Relaxed structures from a DFT study of Zr(NMe2)4 adsorbed on α-cristobalite SiO2(101) with 4.9 F per nm²

They can include metastable forms and reference structures, such as a clean host or a free molecule. Learned potentials proposed many of the starting structures, and made any amorphous part.

A slab (C8F8H32N4O56Si32Zr), relaxed in r2SCAN+rVV10 with the first 40 atoms held:
141
Lattice="12.8567 0 0 -2.0524 12.6918 0 0 0 32" pbc="T T F"
H 7.08 2.814 5
H 3.353 5.987 5
H -0.375 9.16 5
H 8.755 12.333 5
H 1.73 0.184 5.474
H 10.859 3.357 5.474
H 7.132 6.53 5.474
H 3.405 9.703 5.474
O 5.86 1.102 6.332
O 2.133 4.275 6.332
O 11.262 7.448 6.332
O 7.535 10.621 6.332
Si 6.589 2.542 6.355
Si 2.862 5.715 6.355
Si -0.866 8.888 6.355
Si 8.264 12.061 6.355
Si 2.254 0.294 6.843
O 9.267 0.518 6.773
Si 11.383 3.467 6.843
O 5.539 3.691 6.773
Si 7.656 6.64 6.843
O 1.812 6.864 6.773
Si 3.929 9.813 6.843
O 10.941 10.037 6.773
O 0 2.816 6.898
O 9.129 5.989 6.898
O 5.402 9.162 6.898
O 1.675 12.335 6.898
Si 5.232 0.017 7.345
O 2.383 1.84 7.29
Si 1.505 3.19 7.345
O 11.512 5.013 7.29
Si 10.634 6.363 7.345
O 7.785 8.186 7.29
Si 6.907 9.536 7.345
O 4.058 11.358 7.29
O 7.806 2.577 7.414
O 4.078 5.75 7.414
O 0.351 8.923 7.414
O 9.48 12.096 7.414
Si 9.104 1.72 7.842
Si 1.657 8.064 7.84
Si 10.78 11.24 7.837
O 10.408 2.672 7.865
Si 5.375 4.895 7.852
O 6.684 5.843 7.864
O 2.946 9.034 7.861
O -0.774 12.195 7.866
O 5.27 0.683 8.817
O 1.537 3.825 8.831
O 10.695 7.023 8.818
O 6.854 10.038 8.889
O 8.909 1.123 9.329
O 5.174 4.327 9.349
O 1.515 7.432 9.311
O 10.568 10.658 9.321
O 9.271 5.37 10.213
Si 4.68 0.408 10.288
O 0.167 2.178 10.318
Si 0.952 3.589 10.312
Si 10.072 6.775 10.281
O 1.912 11.656 10.257
Si 6.33 9.897 10.422
O 3.584 1.525 10.681
O -0.064 4.776 10.7
O 9.066 7.973 10.657
O 5.432 8.593 10.702
O 5.405 11.196 10.732
Si 9.5 1.355 10.816
Si 2.125 7.635 10.797
Si -1.669 10.852 10.798
O 7.229 3.824 10.924
Si 5.742 4.471 10.858
O -0.203 10.187 10.867
O 10.95 0.661 10.957
O 3.564 6.994 11.023
O 9.675 2.929 11.133
O 2.214 9.218 11.143
Si 8.748 4.242 11.232
Si 1.318 10.535 11.242
O -1.524 12.415 11.185
Si 12.473 1.039 11.312
O 5.868 0.481 11.379
O 2.154 3.596 11.393
O 5.838 5.966 11.406
O 11.242 6.754 11.392
O 7.619 9.998 11.412
Si 3.447 2.71 11.765
O 4.774 3.607 11.824
Si -0.253 5.982 11.756
O 1.003 6.978 11.775
Si 5.062 7.364 11.763
Si 8.927 9.133 11.772
O 10.21 10.108 11.824
Si 5.16 12.383 11.781
O 8.471 0.69 11.864
F 8.901 4.829 12.685
F 6.501 7.886 12.723
F 1.399 11.084 12.721
F 12.564 1.58 12.787
F 3.234 2.107 13.2
F -0.392 5.391 13.207
F 8.928 8.479 13.2
F 4.946 11.794 13.228
H 3.657 5.347 13.329
H 2.99 8.969 13.328
H 2.375 6.556 13.433
N 4.368 7.331 13.478
C 3.367 6.291 13.79
H 4.628 9.425 13.794
H 7.118 3.762 13.937
C 3.858 8.657 13.911
H 6.863 10.282 13.948
H 5.582 4.568 14.245
C 6.559 4.334 14.688
H 8.375 10.537 14.825
H 3.322 6.161 14.873
Zr 6.213 7.265 14.902
C 7.32 10.248 14.937
H 3.563 8.609 14.96
H 9.184 4.687 15.099
N 7.255 5.538 15.083
H 6.374 3.664 15.542
N 7.196 8.932 15.514
H 6.833 11.013 15.559
C 8.515 5.272 15.741
H 9.026 6.206 15.981
N 5.019 7.108 16.597
H 8.369 4.709 16.674
H 4.929 5.005 16.656
H 8.947 8.977 16.7
C 7.863 8.826 16.796
H 4.888 9.181 16.926
C 4.571 5.875 17.208
H 7.698 7.838 17.239
H 3.471 5.812 17.255
C 4.514 8.243 17.341
H 3.412 8.285 17.338
H 7.482 9.569 17.512
H 4.935 5.784 18.243
H 4.822 8.196 18.397

A slab (C8F8H32N4O56Si32Zr), relaxed in r2SCAN+rVV10 with the first 40 atoms held:
141
Lattice="12.8567 0 0 -2.0524 12.6918 0 0 0 32" pbc="T T F"
H 7.08 2.814 5
H 3.353 5.987 5
H -0.375 9.16 5
H 8.755 12.333 5
H 1.73 0.184 5.474
H 10.859 3.357 5.474
H 7.132 6.53 5.474
H 3.405 9.703 5.474
O 5.86 1.102 6.332
O 2.133 4.275 6.332
O 11.262 7.448 6.332
O 7.535 10.621 6.332
Si 6.589 2.542 6.355
Si 2.862 5.715 6.355
Si -0.866 8.888 6.355
Si 8.264 12.061 6.355
Si 2.254 0.294 6.843
O 9.267 0.518 6.773
Si 11.383 3.467 6.843
O 5.539 3.691 6.773
Si 7.656 6.64 6.843
O 1.812 6.864 6.773
Si 3.929 9.813 6.843
O 10.941 10.037 6.773
O 0 2.816 6.898
O 9.129 5.989 6.898
O 5.402 9.162 6.898
O 1.675 12.335 6.898
Si 5.232 0.017 7.345
O 2.383 1.84 7.29
Si 1.505 3.19 7.345
O 11.512 5.013 7.29
Si 10.634 6.363 7.345
O 7.785 8.186 7.29
Si 6.907 9.536 7.345
O 4.058 11.358 7.29
O 7.806 2.577 7.414
O 4.078 5.75 7.414
O 0.351 8.923 7.414
O 9.48 12.096 7.414
Si 9.102 1.719 7.844
Si 5.374 4.892 7.845
Si 1.649 8.065 7.846
O 10.408 2.671 7.868
O 6.68 5.845 7.866
O 2.957 9.014 7.861
Si 10.785 11.236 7.851
O -0.777 12.202 7.864
O 1.557 3.892 8.796
O 10.662 6.995 8.833
O 6.96 10.173 8.828
O 5.202 0.573 8.862
O 8.872 1.153 9.34
O 5.172 4.294 9.331
O 1.444 7.46 9.322
O 10.651 10.633 9.344
O 0.246 2.163 10.183
Si 0.969 3.603 10.262
O 9.297 5.365 10.344
Si 10.093 6.77 10.322
O 5.605 8.537 10.338
Si 6.38 9.952 10.313
Si 4.762 0.386 10.409
O -0.103 4.73 10.684
O 9.084 7.966 10.712
O 5.378 11.162 10.674
O 2.166 11.607 10.728
O 10.992 0.71 10.827
Si 9.521 1.348 10.808
O 3.702 1.562 10.759
Si 5.754 4.491 10.826
Si 2.026 7.706 10.814
Si -1.633 10.865 10.845
O 7.221 3.83 10.943
O 3.502 7.033 10.92
O -0.173 10.255 11.081
Si 12.498 1.091 11.217
O 9.644 2.906 11.21
O 5.906 6.057 11.19
O 2.123 9.237 11.211
O -1.564 12.437 11.185
O 6.076 0.632 11.336
O 2.167 3.628 11.336
Si 8.731 4.224 11.325
Si 5.014 7.392 11.302
O 11.302 6.783 11.392
O 7.578 9.984 11.396
Si 1.296 10.613 11.732
Si 5.237 12.355 11.748
Si 3.465 2.787 11.775
Si -0.24 5.924 11.76
O 1.063 6.856 11.81
Si 8.904 9.159 11.783
O 10.186 10.122 11.843
O 8.624 0.547 11.88
O 4.753 3.752 11.853
F 12.552 1.755 12.647
F 0.716 12.129 12.554
F 8.797 4.759 12.804
F 5.116 7.914 12.788
F 3.172 2.252 13.225
F -0.437 5.322 13.198
H 0.038 8.481 13.15
F 8.717 8.556 13.222
F 4.958 11.702 13.157
H 2.611 8.341 13.54
N 1.398 10.101 13.524
H 3.5 9.869 13.633
H 5.286 0.767 13.666
H -0.713 9.918 13.82
C 0.19 9.299 13.855
C 2.596 9.353 13.951
H 10.573 11.173 14.1
H 11.859 0.068 14.201
C 5.355 1.116 14.697
H 5.326 2.215 14.669
C 10.465 12.058 14.729
Zr 0.797 11.975 14.812
H 0.294 8.895 14.861
H 2.598 9.275 15.038
N -1.114 12.659 15.033
H 6.338 0.814 15.085
H 0.173 1.917 15.294
N 4.278 0.575 15.495
H 9.934 11.752 15.645
C 0.768 1.169 15.834
H 1.733 1.627 16.063
N 0.802 10.849 16.551
H -1.272 10.555 16.7
H 0.258 0.951 16.784
C 4.312 1.094 16.846
H 2.895 10.916 16.775
H 4.17 2.185 16.859
H -0.303 9.164 17.219
C -0.349 10.265 17.203
C 2.016 10.469 17.246
H 5.278 0.886 17.329
H 2.159 9.377 17.271
H 3.528 0.639 17.454
H -0.42 10.59 18.252
H 1.992 10.805 18.294

A slab (C8F8H32N4O56Si32Zr), relaxed in r2SCAN+rVV10 with the first 40 atoms held:
141
Lattice="12.8567 0 0 -2.0524 12.6918 0 0 0 32" pbc="T T F"
H 7.08 2.814 5
H 3.353 5.987 5
H -0.375 9.16 5
H 8.755 12.333 5
H 1.73 0.184 5.474
H 10.859 3.357 5.474
H 7.132 6.53 5.474
H 3.405 9.703 5.474
O 5.86 1.102 6.332
O 2.133 4.275 6.332
O 11.262 7.448 6.332
O 7.535 10.621 6.332
Si 6.589 2.542 6.355
Si 2.862 5.715 6.355
Si -0.866 8.888 6.355
Si 8.264 12.061 6.355
Si 2.254 0.294 6.843
O 9.267 0.518 6.773
Si 11.383 3.467 6.843
O 5.539 3.691 6.773
Si 7.656 6.64 6.843
O 1.812 6.864 6.773
Si 3.929 9.813 6.843
O 10.941 10.037 6.773
O 0 2.816 6.898
O 9.129 5.989 6.898
O 5.402 9.162 6.898
O 1.675 12.335 6.898
Si 5.232 0.017 7.345
O 2.383 1.84 7.29
Si 1.505 3.19 7.345
O 11.512 5.013 7.29
Si 10.634 6.363 7.345
O 7.785 8.186 7.29
Si 6.907 9.536 7.345
O 4.058 11.358 7.29
O 7.806 2.577 7.414
O 4.078 5.75 7.414
O 0.351 8.923 7.414
O 9.48 12.096 7.414
Si 9.104 1.719 7.846
Si 5.377 4.892 7.845
Si 1.649 8.065 7.845
Si 10.778 11.237 7.845
O 10.408 2.674 7.865
O 6.68 5.847 7.865
O 2.953 9.02 7.865
O -0.774 12.192 7.865
O 5.257 0.642 8.836
O 1.535 3.828 8.829
O 10.658 6.986 8.836
O 6.945 10.165 8.831
O 8.904 1.133 9.334
O 5.176 4.298 9.33
O 1.448 7.473 9.331
O 10.577 10.642 9.33
Si 4.693 0.378 10.325
O 0.219 2.114 10.288
Si 0.96 3.55 10.31
O 9.337 5.291 10.327
Si 10.091 6.721 10.323
O 5.608 8.473 10.304
Si 6.367 9.9 10.312
O 1.883 11.642 10.326
O 3.661 1.55 10.726
O -0.084 4.711 10.715
O 9.054 7.889 10.723
O 5.332 11.073 10.694
Si 9.5 1.29 10.83
Si 5.769 4.466 10.825
Si 2.044 7.631 10.826
Si -1.684 10.802 10.825
O 10.973 0.637 10.908
O 7.232 3.794 10.921
O 3.514 6.97 10.912
O -0.216 10.139 10.915
O 9.639 2.844 11.25
O 5.924 6.024 11.223
O 2.188 9.186 11.239
O -1.536 12.359 11.228
Si 12.488 1.006 11.3
Si 8.742 4.176 11.326
Si 5.026 7.354 11.304
Si 1.294 10.519 11.32
O 5.901 0.405 11.393
O 2.161 3.584 11.386
O 11.301 6.755 11.39
O 7.568 9.924 11.388
O 8.509 0.515 11.83
Si 3.478 2.751 11.79
O 4.76 3.72 11.831
Si -0.246 5.908 11.789
O 1.051 6.858 11.83
Si 8.882 9.087 11.793
O 10.178 10.036 11.833
Si 5.164 12.255 11.784
F 12.574 1.593 12.756
F 8.792 4.747 12.79
F 5.088 7.923 12.77
F 1.347 11.081 12.788
F 3.273 2.156 13.226
F -0.444 5.307 13.221
F 8.681 8.483 13.226
F 4.964 11.604 13.196
H 8.459 12.048 13.296
H 6.1 2.13 13.534
H 7.799 2.256 14.028
H 10.443 1.743 14.25
H 7.716 10.769 14.27
C 8.284 11.701 14.329
C 6.77 2.26 14.398
H 6.565 3.263 14.807
H 3.985 9.326 14.81
H 9.273 11.469 14.758
N 7.566 12.678 15.105
H 4.484 0.989 15.227
C 10.335 1.236 15.223
H 3.153 10.794 15.345
N 6.592 1.224 15.38
H 11.349 1.102 15.631
H 6.289 8.874 15.701
C 3.842 10.007 15.663
H 9.805 1.927 15.887
C 5.268 1.209 15.966
N 5.092 10.578 16.101
Zr 5.8 12.498 16.16
H 5.017 2.168 16.445
H 3.352 9.431 16.463
C 6.057 9.581 16.512
H 5.203 0.438 16.747
H 7.006 10.054 16.804
H 5.711 8.994 17.378
H 8.06 2.435 17.669
N 8.165 0.387 18.125
C 8.253 1.776 18.521
H 9.245 2.03 18.926
H 6.208 11.15 18.95
H 7.515 2.023 19.3
C 6.299 12.196 19.254
H 7.289 12.324 19.719
H 5.549 12.375 20.039

A slab (C8F8H32N4O56Si32Zr), relaxed in r2SCAN+rVV10 with the first 40 atoms held:
141
Lattice="12.8567 0 0 -2.0524 12.6918 0 0 0 32" pbc="T T F"
H 7.08 2.814 5
H 3.353 5.987 5
H -0.375 9.16 5
H 8.755 12.333 5
H 1.73 0.184 5.474
H 10.859 3.357 5.474
H 7.132 6.53 5.474
H 3.405 9.703 5.474
O 5.86 1.102 6.332
O 2.133 4.275 6.332
O 11.262 7.448 6.332
O 7.535 10.621 6.332
Si 6.589 2.542 6.355
Si 2.862 5.715 6.355
Si -0.866 8.888 6.355
Si 8.264 12.061 6.355
Si 2.254 0.294 6.843
O 9.267 0.518 6.773
Si 11.383 3.467 6.843
O 5.539 3.691 6.773
Si 7.656 6.64 6.843
O 1.812 6.864 6.773
Si 3.929 9.813 6.843
O 10.941 10.037 6.773
O 0 2.816 6.898
O 9.129 5.989 6.898
O 5.402 9.162 6.898
O 1.675 12.335 6.898
Si 5.232 0.017 7.345
O 2.383 1.84 7.29
Si 1.505 3.19 7.345
O 11.512 5.013 7.29
Si 10.634 6.363 7.345
O 7.785 8.186 7.29
Si 6.907 9.536 7.345
O 4.058 11.358 7.29
O 7.806 2.577 7.414
O 4.078 5.75 7.414
O 0.351 8.923 7.414
O 9.48 12.096 7.414
Si 5.377 4.893 7.841
Si 1.65 8.066 7.843
Si 10.776 11.235 7.84
Si 9.107 1.718 7.854
O 10.408 2.677 7.864
O 6.681 5.846 7.867
O 2.952 9.022 7.865
O -0.776 12.192 7.866
O 5.26 0.672 8.822
O 10.675 7.036 8.813
O 6.957 10.182 8.821
O 1.476 3.745 8.867
O 5.169 4.306 9.329
O 1.473 7.466 9.331
O 10.569 10.591 9.3
O 8.944 1.148 9.356
Si 4.75 0.409 10.327
O 9.501 5.249 10.259
Si 10.147 6.73 10.305
O 5.664 8.475 10.298
Si 6.43 9.898 10.316
O 1.954 11.671 10.344
Si 1.035 3.548 10.41
O 0.34 2.122 10.669
O 5.386 11.055 10.73
Si 9.566 1.29 10.85
O 3.716 1.564 10.78
O 7.329 3.828 10.771
Si 5.857 4.479 10.782
O 0.006 4.726 10.823
Si 2.114 7.647 10.806
O 9.042 7.805 10.765
O -0.133 10.102 10.774
Si -1.63 10.718 10.768
O 11.046 0.68 10.928
O 3.574 6.965 10.879
O 5.994 6.03 11.199
O 2.283 9.207 11.191
O -1.509 12.265 11.184
O 5.997 0.458 11.345
O 9.68 2.841 11.298
O 2.348 3.712 11.347
Si 8.817 4.19 11.256
O 11.38 6.812 11.344
Si 5.083 7.351 11.288
Si 1.341 10.508 11.267
O 7.654 9.908 11.357
Si 12.537 0.895 11.515
Si 3.603 2.813 11.794
O 4.943 3.692 11.847
Si -0.18 5.987 11.809
O 1.128 6.918 11.849
Si 8.941 9.052 11.806
O 10.323 9.868 11.783
Si 5.219 12.265 11.78
O 8.588 0.488 11.85
F 8.782 4.848 12.687
F 5.126 7.903 12.761
F 1.298 11.025 12.755
N 12.629 1.151 13.235
H 11.873 3.122 13.24
F 8.729 8.476 13.248
F 4.923 11.674 13.201
F 3.361 2.288 13.257
H 0.796 3.039 13.289
F -0.424 5.495 13.283
F 8.783 11.582 13.345
H 1.837 0.529 13.371
C -0.132 2.566 13.628
H 7.716 2.623 13.689
H -1.414 11.992 13.81
C 0.874 0.363 13.856
H 7.064 10.062 14.243
H 7.572 0.997 14.394
C 7.976 1.996 14.557
H 9.847 4.01 14.617
H -0.145 2.636 14.717
Zr 10.55 0.204 14.811
N 9.402 1.93 14.798
H 0.949 0.658 14.901
H 5.584 10.205 15.203
C 6.677 10.314 15.228
C 9.897 3.184 15.337
H 7.453 2.428 15.423
N 7.06 11.659 15.595
H 10.938 3.098 15.655
H 10.131 10.955 15.769
H 7.062 9.572 15.945
H 9.315 3.487 16.221
N 11.854 0.252 16.404
C 10.404 11.637 16.587
H -1.352 11.682 16.609
H 5.382 12.008 16.83
C 6.482 12.044 16.866
H 8.822 0.373 17.135
H 11.598 2.076 17.407
C 12.127 1.128 17.515
H 10.07 11.164 17.521
H 0.346 1.352 17.607
H 6.804 11.38 17.683
H 11.812 0.681 18.47

A slab (C8F8H32N4O56Si32Zr), relaxed in r2SCAN+rVV10 with the first 40 atoms held:
141
Lattice="12.8567 0 0 -2.0524 12.6918 0 0 0 32" pbc="T T F"
H 7.08 2.814 5
H 3.353 5.987 5
H -0.375 9.16 5
H 8.755 12.333 5
H 1.73 0.184 5.474
H 10.859 3.357 5.474
H 7.132 6.53 5.474
H 3.405 9.703 5.474
O 5.86 1.102 6.332
O 2.133 4.275 6.332
O 11.262 7.448 6.332
O 7.535 10.621 6.332
Si 6.589 2.542 6.355
Si 2.862 5.715 6.355
Si -0.866 8.888 6.355
Si 8.264 12.061 6.355
Si 2.254 0.294 6.843
O 9.267 0.518 6.773
Si 11.383 3.467 6.843
O 5.539 3.691 6.773
Si 7.656 6.64 6.843
O 1.812 6.864 6.773
Si 3.929 9.813 6.843
O 10.941 10.037 6.773
O 0 2.816 6.898
O 9.129 5.989 6.898
O 5.402 9.162 6.898
O 1.675 12.335 6.898
Si 5.232 0.017 7.345
O 2.383 1.84 7.29
Si 1.505 3.19 7.345
O 11.512 5.013 7.29
Si 10.634 6.363 7.345
O 7.785 8.186 7.29
Si 6.907 9.536 7.345
O 4.058 11.358 7.29
O 7.806 2.577 7.414
O 4.078 5.75 7.414
O 0.351 8.923 7.414
O 9.48 12.096 7.414
Si 9.104 1.722 7.832
Si 5.38 4.896 7.834
Si 1.647 8.065 7.84
O 10.41 2.671 7.866
O 6.681 5.849 7.864
O 2.95 9.019 7.863
Si 10.778 11.23 7.863
O -0.777 12.193 7.861
O 5.259 0.693 8.811
O 10.678 7 8.822
O 6.949 10.181 8.828
O 1.516 3.745 8.867
O 8.876 1.136 9.315
O 5.19 4.314 9.324
O 1.446 7.451 9.32
O 10.621 10.629 9.356
Si 4.658 0.472 10.286
Si 10.094 6.967 10.331
O 5.448 8.605 10.258
Si 6.365 9.941 10.312
O 1.81 11.759 10.274
Si 0.966 3.611 10.379
O 9.256 5.574 10.462
O 0.145 2.25 10.604
O 9.256 8.293 10.606
O 3.677 1.69 10.687
O -0.005 4.867 10.67
O 5.43 11.212 10.702
Si 9.476 1.417 10.782
Si 5.81 4.574 10.792
Si 2.052 7.688 10.798
O 10.904 0.689 10.937
O 7.268 3.908 10.924
O 3.495 6.979 10.936
Si -1.663 10.854 10.856
O -0.186 10.205 11.013
O 9.682 2.998 11.059
O 5.957 6.148 11.123
O 2.241 9.264 11.085
O -1.55 12.443 11.116
Si 8.777 4.312 11.316
Si 5.003 7.434 11.259
Si 1.351 10.591 11.288
O 5.86 0.487 11.357
O 2.201 3.692 11.431
O 11.34 6.895 11.373
O 7.48 9.796 11.443
Si 12.406 1.007 11.463
Si 5.155 12.403 11.744
O 8.436 0.755 11.837
Si 3.546 2.878 11.773
O 4.812 3.861 11.832
Si -0.225 6.038 11.751
O 1.057 7.007 11.868
Si 8.865 9.136 12.044
O 10.209 10.184 11.976
F 5.103 7.968 12.743
F 1.674 11.107 12.736
H 8.284 11.813 12.709
F 8.868 4.643 12.855
F 8.905 7.742 12.877
N 12.332 1.201 13.163
F 3.468 2.263 13.219
F -0.426 5.368 13.167
F 4.933 11.81 13.189
H 1.556 0.985 13.389
H 10.256 1.559 13.413
H -0.95 8.561 13.49
F -0.715 11.312 13.618
C 8.005 11.34 13.647
H 0.95 2.628 13.739
H 11.275 2.985 13.693
N 8.548 9.978 13.741
H 6.921 11.341 13.741
C 0.736 1.555 13.817
C 11.215 1.896 13.803
H 11.2 7.205 14.377
C -1.082 8.132 14.491
H 6.768 9.096 14.492
Zr 10.494 10.769 14.481
H 8.368 11.988 14.47
C 7.813 9.245 14.787
H 0.677 1.301 14.878
H 11.233 1.666 14.873
H -0.082 7.877 14.867
H 8.277 8.282 14.965
N 11.099 9.07 15.37
H 7.816 9.816 15.724
H -0.492 11.846 16.179
N 10.249 11.853 16.197
H 8.188 12.077 16.574
H 10.35 7.633 16.718
C 10.943 8.558 16.71
C -1.325 12.132 16.83
C 9.154 12.276 17.041
H 0.841 0.509 17.058
H -0.941 8.323 17.163
H 11.259 0.661 17.256
H 10.437 9.292 17.34
H -1.216 11.577 17.772
H 9.17 11.755 18.009

A slab (C8F8H32N4O56Si32Zr), relaxed in r2SCAN+rVV10 with the first 40 atoms held:
141
Lattice="12.8567 0 0 -2.0524 12.6918 0 0 0 32" pbc="T T F"
H 7.08 2.814 5
H 3.353 5.987 5
H -0.375 9.16 5
H 8.755 12.333 5
H 1.73 0.184 5.474
H 10.859 3.357 5.474
H 7.132 6.53 5.474
H 3.405 9.703 5.474
O 5.86 1.102 6.332
O 2.133 4.275 6.332
O 11.262 7.448 6.332
O 7.535 10.621 6.332
Si 6.589 2.542 6.355
Si 2.862 5.715 6.355
Si -0.866 8.888 6.355
Si 8.264 12.061 6.355
Si 2.254 0.294 6.843
O 9.267 0.518 6.773
Si 11.383 3.467 6.843
O 5.539 3.691 6.773
Si 7.656 6.64 6.843
O 1.812 6.864 6.773
Si 3.929 9.813 6.843
O 10.941 10.037 6.773
O 0 2.816 6.898
O 9.129 5.989 6.898
O 5.402 9.162 6.898
O 1.675 12.335 6.898
Si 5.232 0.017 7.345
O 2.383 1.84 7.29
Si 1.505 3.19 7.345
O 11.512 5.013 7.29
Si 10.634 6.363 7.345
O 7.785 8.186 7.29
Si 6.907 9.536 7.345
O 4.058 11.358 7.29
O 7.806 2.577 7.414
O 4.078 5.75 7.414
O 0.351 8.923 7.414
O 9.48 12.096 7.414
Si 9.104 1.72 7.842
Si 5.375 4.889 7.841
Si 1.653 8.064 7.847
Si 10.779 11.238 7.843
O 10.408 2.674 7.866
O 6.68 5.843 7.863
O 2.949 9.027 7.863
O -0.775 12.193 7.866
O 5.25 0.657 8.832
O 1.543 3.823 8.831
O 10.665 7.004 8.83
O 6.921 10.157 8.839
O 8.905 1.13 9.33
O 5.176 4.248 9.306
O 1.487 7.462 9.333
O 10.579 10.647 9.331
Si 4.701 0.435 10.332
O 0.237 2.153 10.347
Si 0.993 3.582 10.325
O 9.348 5.321 10.318
Si 10.103 6.749 10.319
Si 6.361 9.917 10.337
O 5.564 8.525 10.386
O 1.884 11.702 10.361
O 3.683 1.612 10.748
O -0.049 4.755 10.706
O 9.067 7.915 10.729
O 5.359 11.123 10.735
Si 9.529 1.31 10.809
Si 5.808 4.465 10.778
Si 2.103 7.647 10.823
Si -1.669 10.816 10.819
O 10.991 0.633 10.881
O 7.268 3.769 10.868
O -0.201 10.155 10.902
O 3.562 7 10.957
O 6.003 6.03 11.073
O 9.697 2.869 11.201
O 2.219 9.222 11.187
O -1.514 12.375 11.219
Si 12.496 1.011 11.305
Si 8.765 4.178 11.285
Si 1.309 10.537 11.307
O 5.928 0.474 11.381
O 2.196 3.638 11.392
O 11.314 6.781 11.386
Si 5.098 7.335 11.401
O 7.596 9.974 11.382
O 8.539 0.58 11.847
Si 3.518 2.824 11.813
O 4.826 3.755 11.838
Si -0.213 5.957 11.768
O 1.062 6.928 11.826
Si 8.894 9.12 11.789
O 10.199 10.061 11.84
Si 5.186 12.328 11.788
F 12.517 1.54 12.789
F 8.793 4.722 12.765
F 1.358 11.046 12.799
N 5.345 7.722 13.018
H 3.99 9.336 12.989
F 3.318 2.219 13.248
F -0.413 5.355 13.208
F 8.699 8.53 13.232
F 4.975 11.758 13.237
H 6.819 6.271 13.424
C 4.48 8.671 13.701
F 2.968 5.392 13.91
C 6.034 6.823 13.936
H 3.698 8.159 14.281
H 5.343 6.104 14.392
H 5.064 9.295 14.384
H 0.498 7.352 14.488
H 1.315 8.924 14.483
H 6.51 7.411 14.726
H 0.238 2.886 14.756
C 0.882 8.151 15.135
H 1.9 3.003 15.338
H 11.437 4.58 15.505
C 0.85 3.161 15.624
H 0.015 8.593 15.647
Zr 2.284 5.654 15.75
N 0.623 4.534 16.032
N 1.85 7.623 16.079
H 0.631 2.451 16.435
C -0.757 4.811 16.35
H 2.873 9.445 16.405
H -0.882 5.866 16.604
H 4.809 6.723 16.596
H 5.761 5.279 16.968
C 2.368 8.641 16.962
N 3.654 5.047 17.137
H 11.761 4.215 17.209
C 4.859 5.843 17.249
H 1.564 9.11 17.547
H 3.084 8.21 17.665
H 4.513 3.237 17.814
H 2.744 3.333 17.922
C 3.667 3.907 18.026
H 5.003 6.213 18.275
H 3.752 4.219 19.076
